Computed values

Formula & Symmetry & System & Theory & Result \\
\hline
MgLa2Al7 intermetallic & #115 & - & WC & near-Fermi-level density of states (DOS, window half-width ≈ 0.2 eV) 0.537 states/eV per atom \\
TaO & R-3m & - & DFT (PBEsol) & near-Fermi-level density of states (DOS, window half-width ≈ 0.2 eV) 0.425 states/eV per atom; average vF 7.826 10⁵ m/s \\
SeTe5Zr3 & #156 & -1.6% isotropic strain within the (0001) plane & r2SCAN+D3(BJ) & near-Fermi-level density of states (DOS, window half-width ≈ 0.2 eV) 0.236 states/eV per atom; elastic strain energy 5.035 meV/atom; half-trace of the in-plane stress tensor (compression negative) -1.583 GPa \\
Nb3Co2In3 intermetallic & #189 & - & DFT (PBEsol) & near-Fermi-level density of states (DOS, window half-width ≈ 0.2 eV) 0.543 states/eV per atom; spin polarisation near the Fermi level -9.41 %; maximum spin magnetic moment on a single atom 0.789 μ_B \\